With r2SCAN+SOC, we obtain for AgAuIn2S4 (I-42m, no. 121) a valence-band spin-splitting energy of 2 meV, a k-linear spin-splitting coefficient of the valence band of 0.28 eV Å, a conduction-electron spin splitting of 21 meV and a k-linear conduction-band spin-splitting coefficient of 1.5 eV Å.
With r2SCAN+SOC, we obtain for AtBr5K2 (P-1, no. 2) a valence-band spin-splitting energy of 0.00 meV, a k-linear spin-splitting coefficient of the valence band of 0.00 eV Å, a conduction-electron spin splitting of 0.00 meV and a k-linear conduction-band spin-splitting coefficient of 0.00 eV Å.
With r2SCAN+SOC, we obtain for C6H14Ge3N2O6 (P21212, no. 18) a valence-band spin-splitting energy of 3 meV and a conduction-electron spin splitting of 0.00 meV.
Calculations on KLiWO4 (Cc) with r2SCAN+SOC yield a valence-band spin-splitting energy of 0.00 meV and a conduction-electron spin splitting of 0.00 meV.
Calculations on BiGaO3 (R3c, no. 161) with r2SCAN+SOC yield a valence-band spin-splitting energy of 19 meV, a conduction-electron spin splitting of 89 meV and a k-linear conduction-band spin-splitting coefficient of 0.63 eV Å.
With r2SCAN+SOC, we obtain for C9H4S4 (C2/c, no. 15) a valence-band spin-splitting energy of 0.00 meV, a k-linear spin-splitting coefficient of the valence band of 0.00 eV Å, a conduction-electron spin splitting of 0.00 meV and a k-linear conduction-band spin-splitting coefficient of 0.00 eV Å.
Calculations on Cs3O6Rb2Re (C2/m, no. 12) with r2SCAN+SOC yield a valence-band spin-splitting energy of 0.00 meV, a k-linear spin-splitting coefficient of the valence band of 0.00 eV Å, a conduction-electron spin splitting of 0.00 meV and a k-linear conduction-band spin-splitting coefficient of 0.00 eV Å.
With r2SCAN+SOC, we obtain for At4CaFr2 (I4/mmm, no. 139) a valence-band spin-splitting energy of 0.00 meV, a k-linear spin-splitting coefficient of the valence band of 0.00 eV Å, a conduction-electron spin splitting of 0.00 meV and a k-linear conduction-band spin-splitting coefficient of 0.00 eV Å.